Simulation summary

Q: What does r2SCAN+rVV10 on rescaled r2SCAN geometries give for the point defect S_i in Ir (Fm-3m, no. 225) (most stable site, S next to 6 Ir, S taken from S2 gas) (remark: not checked against measurements; the small cell strains the interstitial, raising its energy)?
A: The solution energy without ZPE correction is 4.37 eV and the ZPE-corrected solution energy (ZPE from r2SCAN) is 4.44 eV.

Q: What does HSE06 give for the point defect Co_Hf in monoclinic HfO2 (P21/c, no. 14) (charge -2, spin 3/2, about C1 symmetry, nucleus: Co with 6 O at 2.06 to 2.29 Å, part of the defect and with the most spin) (remark: transition-metal guests' couplings missed their lab check; the orbital term is left out, and may be large)?
A: The isotropic HFC a_iso for cobalt-59 is -176 MHz and the b(⁵⁹Co) (defined by A∥ = a + 2b) is 16.0 MHz.

Q: What does r²SCAN give for an In atom (bonded to 5 O and 1 H; to 6 O without the defect; 2.08 Å from the defect) at an O vacancy holding one H (charge -1; as H on metal; the missing O was bonded to 2 In, 1 Ga and 1 Zn; nearest metals In at 1.5 Å, In at 1.8 Å, In at 2.6 Å, In at 2.8 Å and Ga at 3.4 Å) in a-InGaZnO (In:Ga:Zn = 2:3:1) (remark: not checked against measurements; a learned potential made the glass; metals trap two of the electrons, and in HSE06 such forms are almost never as stable as charge +1; without the cell's charged background, about 0.2 eV higher per unit of positive charge; with the core hole its sign may differ)?
A: The initial-state In 1s core-level binding energy shift relative to the In average in the defect-free film is 0.92 eV and the initial-state ΔBE(In 1s) vs. the same atom without the defect is 0.76 eV.

Task: estimate the r2SCAN ΔSCF on r2SCAN+rVV10 geometries result for a surface O atom (bonded to 2 Ga, and to Zr of the adsorbate; 0.2 Å below the adsorbate-free surface's top heavy atom) beside intact adsorbed ZrCp(NMe2)3 on clean amorphous InGaZnO4 (coverage 0.86 per nm²) (remark: its lab check passed, but had no case like this; one small patch, and a learned potential made the glass; at best metastable, as a reacted form is lower).
Answer: O 1s BE (vs. E_vac of the adsorbate-free surface, one-point calibration to experiment) 535.87 eV, oxygen 1s core-electron binding energy shift (ΔCEBE) from the same level in the substrate -0.17 eV, initial-state term of ΔEB(O 1s) relative to the substrate line -0.17 eV and final-state term of ΔEB(O 1s) relative to the substrate peak 0.00 eV

Task: estimate the LAK on r2SCAN geometries result for a Zn atom (neighbours O at 1.97, 2.00 and 2.07 Å; nearest metal Zn at 2.86 Å; 1.85 Å from the defect) at an O vacancy (charge +1; the missing O was bonded to 4 Zn; nearest metals Zn at 1.8 Å, Zn at 1.8 Å, Zn at 1.9 Å, Zn at 2.1 Å and Ga at 3.4 Å) in a-InGaZnO (In:Ga:Zn = 5:1:6) (remark: not checked against measurements; a learned potential made the glass; it may ionize in a larger cell; the isotropic part lacks core polarization; this form is never the stable one in HSE06).
Answer: ⁶⁷Zn isotropic hf coupling 80.0 MHz, principal ⁶⁷Zn hyperfine coupling constant of smallest magnitude 73.0 MHz, intermediate-magnitude ⁶⁷Zn A-tensor principal component 76.0 MHz and ⁶⁷Zn hyperfine principal value (largest in magnitude) 90.0 MHz

Task: estimate the rev-vdW-DF2 result for the vaporization of solid VOF3 according to 2 VOF3(s) → V2F6O2(g) (layered structure, space group P21/c, 4 formula units per primitive cell) (remark: this method missed its lab check on differences between like compounds; probably too high, as the crystal has no thermal expansion or disorder; the volume may be wrong, to judge by measurements).
Answer: entropy change from crystal to vapour at 298 K and a pressure of 1 bar 218 J/(mol K)

Q: What does ωB97M-V//ωB97X-D3(BJ) give for gaseous NH2I (name: iodoamine)?
A: The ionization energy without geometry relaxation is 9.31 eV.

Task: estimate the transition-state theory on HSE06-D3(BJ)//r2SCAN+rVV10 result for the reaction O-[C5H15N2Si]* + MoO2Cl2 → O-MoOCl2(O[C5H15N2Si])* at a full inhibitor layer of tris(dimethylamino)(methyl)silane (bound by SiMe(NMe2)3 + H* → SiC5H15N2* + C2H7N; 1.4 per nm²), less one molecule per cell, on amorphous SiO2 with 4.1 OH per nm² (1.45 nm² cell, gas at 10 Pa) (remark: not checked against measurements; one patch of a glass that a learned potential made; the product can fall back, so it assumes a further step that takes 1 s; the slab has a lower form; with estimated vibrations).
Answer: log10 of the site-normalised net rate (s⁻¹) at 250 °C, parallel reactions not considered -15.5, log10 of the site-normalised net rate (s⁻¹) at 400 °C, parallel reactions not considered -13.1 and log10 of the site-normalised net rate (s⁻¹) at 550 °C, parallel reactions not considered -13.3

Task: estimate the r2SCAN+rVV10 result for RuCp2 adsorbed on hydroxylated rutile SnO2(110), with 4.7 terminal OH and 4.7 bridging OH per nm² (coverage 0.78 per nm², intact) (remark: the gap nearly closes, so it's sensitive to the cell and method).
Answer: net charge of the adsorbed species by Bader partitioning 0.09 e and E_vac(after adsorption) − E_vac(before adsorption) -0.42 eV

Task: estimate the DD-RSH-CAM result for the point defect S_N in alpha-Si3N4 (on the 6c site with 3 Si neighbours at a mean 1.73 Å) (remark: this method missed its lab check).
Answer: transition level ε(+/-) measured from the VBM 4.89 eV, transition level ε(+/-) measured down from the CBM 2.36 eV, transition level ε(-/3-) measured from the VBM 6.05 eV and transition level ε(-/3-) measured down from the CBM 1.20 eV

Task: estimate the TASK on r2SCAN+rVV10 geometries result for a ferroelectric Pca2_1 Hf0.5Zr0.5O2(001) film sandwiched between Mo(110) electrodes under short-circuit conditions (8 cation planes thick, ordered alloy, bcc Mo strained to fit the film, abrupt single-domain model, polarization counted from cubic fluorite, with 1/2 N added for each outermost cation at its top interface) (remark: not checked against measurements).
Answer: average electron barrier of the two contacts, poled up minus poled down 0.11 eV

Task: estimate the r2SCAN+rVV10 result for H2O on AlN(10-10) with every top Al capped by one OH and every top N capped by one H (coverage 1.08 per nm², intact) (remark: the surface is metastable, as it has a lower form).
Answer: surface deformation energy 0.16 eV, adsorbate distortion energy 0.03 eV, interaction energy (E_int) of the distorted fragments, adsorbate and surface -0.79 eV, non-local dispersion part of the adsorption energy -0.10 eV, ΔZPVE upon adsorption 0.09 eV and ω_max of the adsorbate (harmonic) 3863 cm-1

Task: estimate the RPBE on rescaled r2SCAN geometries result for a suspended (110)-oriented film, 1.82 nm in thickness, of NiAl (Pm-3m, no. 221) (9 atomic layers, with 8.6 H atoms/nm² adsorbed in an ordered layer on the top face) (remark: not checked against measurements).
Answer: energy of adsorption per hydrogen atom from 1/2 H2, negative when bound, neglecting zero-point vibrations -0.16 eV

Task: estimate the r2SCAN+rVV10//rev-vdW-DF2 result for C2 on Si-terminated TaSi2(10-12) (remark: the same calculation in rev-vdW-DF2 missed its lab check).
Answer: ΔE_form (ref. CH4(g) and H2(g)) 3.75 eV

Task: estimate the r2SCAN on r2SCAN+rVV10 geometries result for a C atom (bonded to H, 2 C and Hf; one of 5 alike) of intact adsorbed HfCp(NMe2)3 on bare monoclinic ZrO2(-111) (coverage 0.75 per nm²).
Answer: net Bader charge of the carbon atom in the ground state -0.25 e, final-state partial charge on C from Bader analysis, including the charge of the core hole -1.28 e, Bader electrons gained by the adsorbate upon core-hole creation (overestimates the charge transfer) 0.18 and range (max − min) of C 1s shifts over like atoms in the initial-state approximation 0.08 eV

Q: What does ωB97M-V//ωB97X-D3(BJ) give for dissociative electron attachment to gas-phase RuOBr yielding O⁻ and RuBr (remark: not checked against measurements; unsure, as CCSD(T) disagrees; a ground state's spin is unsure)?
A: The thermodynamic energy threshold E_thr at 0 K is 2.85 eV.

Task: estimate the rev-vdW-DF2 result for HCOO* dissociation to HCO* + O* at the (0001) surface of cobalt (remark: this method missed its lab check).
Answer: barrier height from the adsorbed reactant to the transition state 0.84 eV

Q: What does LDA give for the 8-formula-unit SrTiO3 perovskite supercell with 1 Y substituted for Ti and 1 F for O (lowest arrangement found, stress-free, space group P1, pseudocubic axes a ≤ b ≤ c, single domain at 0 K and fixed strain) (remark: the same calculation in r2SCAN+rVV10 missed its lab check; the cell is polar, so this may be a frozen ferroelectric's response; omits the quantum motion that keeps real SrTiO3 non-polar)?
A: The ⟨εs⟩ is 62.8, the a-axis static dielectric constant is 76.8, the static dielectric constant along b is 62.1 and the εc(0) is 49.4.

Task: estimate the r2SCAN+rVV10 result for a top Mg atom (originally bonded to 5 F) carrying 1 OCH3 (the surface has 1 F fewer) on MgF2(110) (1.58 nm² cell).
Answer: Mg Bader charge 1.79 e, Σq_Bader over the ligands -0.86 e, outward relaxation of the Mg atom 0.00 Å, d_min(Mg–surface) 1.91 Å and residual coordination number of the Mg atom to the surface 4

Task: estimate the ωB97M-V with measured sublimation enthalpies and rev-vdW-DF2's formation energy of the solid result for the reaction 2 Co(acac)3(g) + 9 Al(N(CH3)2)3(g) → Co2Al9(s) + 6 CH3CHCH2(g) + 15 CH3NCH2(g) + 6 C2H4(g) + 12 HCN(g) + 12 CO(g) + 57/2 H2(g) (acac: acetylacetonate) (remark: this method missed its lab check).
Answer: enthalpy change of the reaction at 298 K 57.35 eV

Q: What does r²SCAN give for the Σ21 (111) twist grain boundary in fcc Cu?
A: The nearest-neighbor Cu-Cu distance (shortest) is 2.34 Å.

Q: What does r2SCAN+rVV10 give for tetragonal (P42/nmc) ZrO2 with Sc on 6.25% of the cation sites, compensating vacancies on 1.56% of the O sites and uncompensated vacancies on 1.56% of the O sites (stress-free, one quasi-random Zr30Sc2O62 cell) (remark: this method missed its lab check)?
A: The mean static dielectric constant at fixed strain is 42.7, the minimum principal value of the static relative permittivity tensor at fixed strain is 20.1, the intermediate principal static dielectric constant at constant strain is 52.6 and the ε_max^S (static, largest principal value) is 55.5.

Q: What does PBE0-D3(BJ)//ωB97X-D3(BJ) give for the gas-phase dissociative electron attachment e⁻ + Mg(OEt)2 → Mg(OEt) + OEt⁻ (remark: not checked against measurements)?
A: The thermodynamic energy threshold E_thr at 0 K is 2.25 eV.

Task: estimate the r2SCAN-D4//ωB97X-D3(BJ) result for the gas-phase dissociation c-C4F6 → C4F5 (SMILES F[C]1C(F)=C(F)C1(F)F) + F (parent molecule: hexafluorocyclobutene) (remark: not checked against measurements).
Answer: BDE(0 K) 4.77 eV